Computed values

Q: What does r2SCAN give for Zr4GeSb7(001) (Pm)?
A: The surface energy σ is 0.91 J m-2.

Task: estimate the r2SCAN result for Cu3Ge(111) (Pm-3m).
Answer: surface energy σ 1.02 J m-2